| Formula | Case | Theory | Remark | Result |
|---|---|---|---|---|
| F-43m GaAs containing 6.9×10²⁰ cm⁻³ of O_As defects (3.12% of As sites) | periodic dopants in the neutral charge state, lattice vectors of the r2SCAN-relaxed undoped host, spin-orbit effects omitted | HSE06 on r2SCAN geometries | not checked against measurements; its carriers are neither clearly free nor bound | calculated mean energy of the in-gap impurity band above the valence band maximum 1.09 eV; calculated low-energy edge of the impurity band in the forbidden gap, measured from the VB top 0.35 eV; calculated energy above the VBM of the top of the impurity band in the bandgap 1.20 eV; proportion of in-gap impurity band states occupied by electrons 50 %; O site-projected character of the impurity band (IB) within the bandgap 7 %; contribution from the neighbours of O to the impurity band in the band gap 33 % |
| hexagonal GaN (P63mc) with Te substituting for 2.78% of the N atoms (1.2×10²¹ cm⁻³) | periodic dopants in the neutral charge state, lattice vectors of the r2SCAN-relaxed undoped host, spin-orbit effects omitted | HSE06 on r2SCAN geometries | not checked against measurements; the valence band edge is ill-defined | calculated mean energy of the in-gap impurity band above the valence band maximum 0.21 eV; calculated low-energy edge of the impurity band in the forbidden gap, measured from the VB top 0.07 eV; calculated energy above the VBM of the top of the impurity band in the bandgap 0.36 eV; proportion of in-gap impurity band states occupied by electrons 100 %; Te site-projected character of the impurity band (IB) within the bandgap 29 %; contribution from the neighbours of Te to the impurity band in the band gap 10 % |
| hexagonal GaN (P63mc) with Te substituting for 6.25% of the N atoms (2.7×10²¹ cm⁻³) | periodic dopants in the neutral charge state, lattice vectors of the r2SCAN-relaxed undoped host, spin-orbit effects omitted | LAK on r2SCAN geometries | not checked against measurements; its carriers are neither clearly free nor bound; the valence band edge is ill-defined | calculated mean energy of the in-gap impurity band above the valence band maximum 0.62 eV; calculated low-energy edge of the impurity band in the forbidden gap, measured from the VB top -0.14 eV; calculated energy above the VBM of the top of the impurity band in the bandgap 1.17 eV; proportion of in-gap impurity band states occupied by electrons 100 %; Te site-projected character of the impurity band (IB) within the bandgap 39 %; contribution from the neighbours of Te to the impurity band in the band gap 16 % |
| hexagonal ZnO (P63mc) with Se substituting for 2.78% of the O atoms (1.2×10²¹ cm⁻³) | periodic dopants in the neutral charge state, lattice vectors of the r2SCAN-relaxed undoped host, spin-orbit effects omitted | HSE06 on r2SCAN geometries | not checked against measurements; the valence band edge is ill-defined | calculated mean energy of the in-gap impurity band above the valence band maximum 0.31 eV; calculated low-energy edge of the impurity band in the forbidden gap, measured from the VB top 0.18 eV; calculated energy above the VBM of the top of the impurity band in the bandgap 0.45 eV; proportion of in-gap impurity band states occupied by electrons 100 %; Se site-projected character of the impurity band (IB) within the bandgap 31 %; contribution from the neighbours of Se to the impurity band in the band gap 16 % |
| InP (F-43m) with O on 3.12% of the P sites (6.1×10²⁰ cm⁻³) | periodic array of neutral dopants, at the undoped r2SCAN+rVV10 lattice, no spin-orbit coupling | LAK on r2SCAN geometries | not checked against measurements; its carriers are neither clearly free nor bound | calculated mean energy of the in-gap impurity band above the valence band maximum 1.32 eV; calculated low-energy edge of the impurity band in the forbidden gap, measured from the VB top 0.79 eV; calculated energy above the VBM of the top of the impurity band in the bandgap 1.42 eV; proportion of in-gap impurity band states occupied by electrons 52 %; O site-projected character of the impurity band (IB) within the bandgap 6 %; contribution from the neighbours of O to the impurity band in the band gap 40 % |
| monoclinic β polymorph of Ga<sub>2</sub>O<sub>3</sub> (C2/m) with Ga-site Sb doping (site fraction 4.17%, dopant density 1.6×10²¹/cm³) | charge-neutral periodic doping, site bonded to 6 oxygen atoms, cell fixed to the undoped r2SCAN lattice, dopant site symmetry m, no spin-orbit interaction | r2SCAN meta-GGA | not checked against measurements; another form is close in energy, and other methods may prefer it | calculated mean energy of the in-gap impurity band above the valence band maximum 2.34 eV; calculated low-energy edge of the impurity band in the forbidden gap, measured from the VB top 1.95 eV; calculated energy above the VBM of the top of the impurity band in the bandgap 2.43 eV; proportion of in-gap impurity band states occupied by electrons 100 %; Sb site-projected character of the impurity band (IB) within the bandgap 34 %; contribution from the neighbours of Sb to the impurity band in the band gap 52 % |
| monoclinic β polymorph of Ga<sub>2</sub>O<sub>3</sub> (C2/m) with Ga-site La doping (site fraction 8.33%, dopant density 3.2×10²¹/cm³) | neutral dopant in a periodic supercell, site coordinated by 6 O, undoped r2SCAN lattice parameters, without SOC | r2SCAN meta-GGA | not checked against measurements | calculated mean energy of the in-gap impurity band above the valence band maximum 0.12 eV; calculated low-energy edge of the impurity band in the forbidden gap, measured from the VB top 0.07 eV; calculated energy above the VBM of the top of the impurity band in the bandgap 0.18 eV; proportion of in-gap impurity band states occupied by electrons 100 %; La site-projected character of the impurity band (IB) within the bandgap 7 %; contribution from the neighbours of La to the impurity band in the band gap 52 % |
| R3m InGaZnO<sub>4</sub> with 25% of the Ga atoms replaced by Sb (3.1×10²¹ cm⁻³) | non-SOC calculation, crystal with distinct Ga and Zn layers, ordered array of charge-neutral dopants, undoped lattice constants from r2SCAN | HSE06 on r2SCAN geometries | not checked against measurements | calculated mean energy of the in-gap impurity band above the valence band maximum 2.06 eV; calculated low-energy edge of the impurity band in the forbidden gap, measured from the VB top 1.09 eV; calculated energy above the VBM of the top of the impurity band in the bandgap 2.35 eV; proportion of in-gap impurity band states occupied by electrons 100 %; Sb site-projected character of the impurity band (IB) within the bandgap 33 %; contribution from the neighbours of Sb to the impurity band in the band gap 53 % |
| 4H-SiC:P (P63mc, [P] = 3.0×10²¹ cm⁻³, 6.25% of C sites) | charge-neutral periodic doping, hexagonal site bonded to 4 silicon atoms, cell fixed to the undoped r2SCAN lattice, dopant site symmetry 3m, no spin-orbit interaction | TASK on r2SCAN geometries | not checked against measurements; another form is close in energy, and other methods may prefer it; its carriers are neither clearly free nor bound | calculated mean energy of the in-gap impurity band above the valence band maximum 2.22 eV; calculated low-energy edge of the impurity band in the forbidden gap, measured from the VB top 1.07 eV; calculated energy above the VBM of the top of the impurity band in the bandgap 2.82 eV; proportion of in-gap impurity band states occupied by electrons 50 %; P site-projected character of the impurity band (IB) within the bandgap 9 %; contribution from the neighbours of P to the impurity band in the band gap 32 % |
| crystalline InGaZnO<sub>4</sub> (R3m) containing 7.7×10²⁰ cm⁻³ of substitutional Sb on 6.25% of the Zn positions | host crystal with unmixed Ga and Zn layers at its undoped r2SCAN lattice constants, regularly spaced neutral dopants on sites with mirror symmetry only, without spin-orbit effects | TASK on r2SCAN geometries | not checked against measurements | calculated mean energy of the in-gap impurity band above the valence band maximum 1.40 eV; calculated low-energy edge of the impurity band in the forbidden gap, measured from the VB top 1.29 eV; calculated energy above the VBM of the top of the impurity band in the bandgap 1.43 eV; proportion of in-gap impurity band states occupied by electrons 100 %; Sb site-projected character of the impurity band (IB) within the bandgap 30 %; contribution from the neighbours of Sb to the impurity band in the band gap 50 % |
| crystalline InGaZnO<sub>4</sub> (R3m) containing 7.7×10²⁰ cm⁻³ of substitutional Sb on 6.25% of the Ga positions | non-SOC calculation, crystal with distinct Ga and Zn layers, ordered array of charge-neutral dopants, undoped lattice constants from r2SCAN | LAK on r2SCAN geometries | not checked against measurements | calculated mean energy of the in-gap impurity band above the valence band maximum 1.71 eV; calculated low-energy edge of the impurity band in the forbidden gap, measured from the VB top 1.39 eV; calculated energy above the VBM of the top of the impurity band in the bandgap 1.78 eV; proportion of in-gap impurity band states occupied by electrons 100 %; Sb site-projected character of the impurity band (IB) within the bandgap 30 %; contribution from the neighbours of Sb to the impurity band in the band gap 44 % |
| ZnO (P63mc) with Sb on 2.78% of the Zn sites (1.2×10²¹ cm⁻³) | periodic array of neutral dopants, at the undoped r2SCAN lattice, site symmetry 3m, no spin-orbit coupling | r2SCAN meta-GGA | not checked against measurements; another form is close in energy, and other methods may prefer it | calculated mean energy of the in-gap impurity band above the valence band maximum 0.31 eV; calculated low-energy edge of the impurity band in the forbidden gap, measured from the VB top 0.09 eV; calculated energy above the VBM of the top of the impurity band in the bandgap 0.38 eV; proportion of in-gap impurity band states occupied by electrons 100 %; Sb site-projected character of the impurity band (IB) within the bandgap 19 %; contribution from the neighbours of Sb to the impurity band in the band gap 49 % |
| 3C-SiC (F-43m) with Bi on 0.926% of the C sites (4.5×10²⁰ cm⁻³) | periodic array of neutral dopants, at the undoped r2SCAN lattice, no spin-orbit coupling | LAK on r2SCAN geometries | not checked against measurements; the valence band edge is ill-defined | calculated mean energy of the in-gap impurity band above the valence band maximum 0.25 eV; calculated low-energy edge of the impurity band in the forbidden gap, measured from the VB top 0.18 eV; calculated energy above the VBM of the top of the impurity band in the bandgap 0.35 eV; proportion of in-gap impurity band states occupied by electrons 100 %; Bi site-projected character of the impurity band (IB) within the bandgap 25 %; contribution from the neighbours of Bi to the impurity band in the band gap 13 % |
| 4H-SiC (space group P6₃mc) with 0.781% of the C atoms replaced by Ge (3.8×10²⁰ cm⁻³) | neutral dopant in a periodic supercell, quasi-cubic site with 4 Si neighbors, undoped r2SCAN lattice parameters, 3m site symmetry, without SOC | r2SCAN meta-GGA | not checked against measurements; another form is close in energy, and other methods may prefer it; the valence band edge is ill-defined | calculated mean energy of the in-gap impurity band above the valence band maximum 0.23 eV; calculated low-energy edge of the impurity band in the forbidden gap, measured from the VB top 0.09 eV; calculated energy above the VBM of the top of the impurity band in the bandgap 0.42 eV; proportion of in-gap impurity band states occupied by electrons 100 %; Ge site-projected character of the impurity band (IB) within the bandgap 23 %; contribution from the neighbours of Ge to the impurity band in the band gap 15 % |
| F-43m GaAs containing 8.1×10²⁰ cm⁻³ of O_As defects (3.7% of As sites) | periodic dopants in the neutral charge state, lattice vectors of the r2SCAN-relaxed undoped host, spin-orbit effects omitted | LAK on r2SCAN geometries | not checked against measurements | calculated mean energy of the in-gap impurity band above the valence band maximum 0.95 eV; calculated low-energy edge of the impurity band in the forbidden gap, measured from the VB top 0.00 eV; calculated energy above the VBM of the top of the impurity band in the bandgap 1.39 eV; proportion of in-gap impurity band states occupied by electrons 50 %; O site-projected character of the impurity band (IB) within the bandgap 9 %; contribution from the neighbours of O to the impurity band in the band gap 39 % |
| F-43m GaAs containing 6.9×10²⁰ cm⁻³ of C_Ga defects (3.12% of Ga sites) | periodic dopants in the neutral charge state, lattice vectors of the r2SCAN-relaxed undoped host, spin-orbit effects omitted | TASK on r2SCAN geometries | not checked against measurements | calculated mean energy of the in-gap impurity band above the valence band maximum 1.24 eV; calculated low-energy edge of the impurity band in the forbidden gap, measured from the VB top 0.62 eV; calculated energy above the VBM of the top of the impurity band in the bandgap 1.39 eV; proportion of in-gap impurity band states occupied by electrons 50 %; C site-projected character of the impurity band (IB) within the bandgap 19 %; contribution from the neighbours of C to the impurity band in the band gap 33 % |
| monoclinic β polymorph of Ga<sub>2</sub>O<sub>3</sub> (C2/m) with O-site S doping (site fraction 2.78%, dopant density 1.6×10²¹/cm³) | periodic array of neutral dopants, site beside 3 Ga (1 of them tetrahedral), at the undoped r2SCAN lattice, no spin-orbit coupling | TASK on r2SCAN geometries | not checked against measurements; the valence band edge is ill-defined | calculated mean energy of the in-gap impurity band above the valence band maximum 0.38 eV; calculated low-energy edge of the impurity band in the forbidden gap, measured from the VB top 0.19 eV; calculated energy above the VBM of the top of the impurity band in the bandgap 0.52 eV; proportion of in-gap impurity band states occupied by electrons 100 %; S site-projected character of the impurity band (IB) within the bandgap 32 %; contribution from the neighbours of S to the impurity band in the band gap 7 % |
| R3m InGaZnO<sub>4</sub> with 6.25% of the O atoms replaced by H (3.1×10²¹ cm⁻³) | crystal with Ga and Zn in separate layers, periodic array of neutral dopants, site beside 1 Ga and 3 Zn, at the undoped r2SCAN lattice, no spin-orbit coupling | r2SCAN meta-GGA | not checked against measurements | calculated mean energy of the in-gap impurity band above the valence band maximum 0.06 eV; calculated low-energy edge of the impurity band in the forbidden gap, measured from the VB top -0.03 eV; calculated energy above the VBM of the top of the impurity band in the bandgap 0.16 eV; proportion of in-gap impurity band states occupied by electrons 100 %; H site-projected character of the impurity band (IB) within the bandgap 6 %; contribution from the neighbours of H to the impurity band in the band gap 20 % |
| R3m InGaZnO<sub>4</sub> with 11.1% of the Zn atoms replaced by Sb (1.4×10²¹ cm⁻³) | non-SOC calculation, crystal with distinct Ga and Zn layers, ordered array of charge-neutral dopants, undoped lattice constants from r2SCAN | r2SCAN meta-GGA | not checked against measurements | calculated mean energy of the in-gap impurity band above the valence band maximum 1.35 eV; calculated low-energy edge of the impurity band in the forbidden gap, measured from the VB top 0.94 eV; calculated energy above the VBM of the top of the impurity band in the bandgap 1.44 eV; proportion of in-gap impurity band states occupied by electrons 100 %; Sb site-projected character of the impurity band (IB) within the bandgap 29 %; contribution from the neighbours of Sb to the impurity band in the band gap 48 % |
| F-43m InP containing 7.3×10²⁰ cm⁻³ of O_P defects (3.7% of P sites) | ordered neutral dopants, r2SCAN+rVV10 lattice parameters of the pristine host, spin-orbit coupling neglected | TASK on r2SCAN geometries | not checked against measurements; its carriers are neither clearly free nor bound | calculated mean energy of the in-gap impurity band above the valence band maximum 1.39 eV; calculated low-energy edge of the impurity band in the forbidden gap, measured from the VB top 0.56 eV; calculated energy above the VBM of the top of the impurity band in the bandgap 1.74 eV; proportion of in-gap impurity band states occupied by electrons 50 %; O site-projected character of the impurity band (IB) within the bandgap 8 %; contribution from the neighbours of O to the impurity band in the band gap 39 % |
| 4H-SiC (space group P6₃mc) with 0.781% of the C atoms replaced by Sn (3.8×10²⁰ cm⁻³) | charge-neutral periodic doping, hexagonal site bonded to 4 silicon atoms, cell fixed to the undoped r2SCAN lattice, dopant site symmetry 3m, no spin-orbit interaction | r2SCAN meta-GGA | not checked against measurements; another form is close in energy, and other methods may prefer it | calculated mean energy of the in-gap impurity band above the valence band maximum 0.71 eV; calculated low-energy edge of the impurity band in the forbidden gap, measured from the VB top 0.51 eV; calculated energy above the VBM of the top of the impurity band in the bandgap 1.03 eV; proportion of in-gap impurity band states occupied by electrons 100 %; Sn site-projected character of the impurity band (IB) within the bandgap 32 %; contribution from the neighbours of Sn to the impurity band in the band gap 20 % |
| heavily doped Ge (Fd-3m) with N substituting for 1.56% of the host atoms (6.8×10²⁰ cm⁻³) | periodic dopants in charge state q = 0, undoped lattice parameters from r2SCAN, w/o SOC, CB edge taken as E<sub>c</sub>(L) | LAK on r2SCAN geometries | not checked against measurements | calculated mean energy of the in-gap impurity band above the valence band maximum 0.39 eV; calculated low-energy edge of the impurity band in the forbidden gap, measured from the VB top -0.03 eV; calculated energy above the VBM of the top of the impurity band in the bandgap 0.56 eV; proportion of in-gap impurity band states occupied by electrons 50 %; N site-projected character of the impurity band (IB) within the bandgap 11 %; contribution from the neighbours of N to the impurity band in the band gap 30 % |
| 2H-WSe<sub>2</sub>:N (P63/mmc, 6.25% Se-site substitution, [N] = 2.0×10²¹ cm⁻³) | layered bulk, neutral dopants in a periodic supercell, undoped r2SCAN+rVV10 lattice parameters, without SOC | r2SCAN on r2SCAN+rVV10 geometries | not checked against measurements; its carriers are neither clearly free nor bound; the valence band edge is ill-defined | calculated mean energy of the in-gap impurity band above the valence band maximum 0.06 eV; calculated low-energy edge of the impurity band in the forbidden gap, measured from the VB top -0.41 eV; calculated energy above the VBM of the top of the impurity band in the bandgap 1.03 eV; proportion of in-gap impurity band states occupied by electrons 50 %; N site-projected character of the impurity band (IB) within the bandgap 10 %; contribution from the neighbours of N to the impurity band in the band gap 60 % |
| hexagonal ZnO (P63mc) with Sn substituting for 6.25% of the Zn atoms (2.6×10²¹ cm⁻³) | periodic dopants in the neutral charge state, lattice vectors of the r2SCAN-relaxed undoped host, spin-orbit effects omitted | HSE06 on r2SCAN geometries | not checked against measurements | calculated mean energy of the in-gap impurity band above the valence band maximum 1.72 eV; calculated low-energy edge of the impurity band in the forbidden gap, measured from the VB top 0.92 eV; calculated energy above the VBM of the top of the impurity band in the bandgap 2.00 eV; proportion of in-gap impurity band states occupied by electrons 100 %; Sn site-projected character of the impurity band (IB) within the bandgap 29 %; contribution from the neighbours of Sn to the impurity band in the band gap 51 % |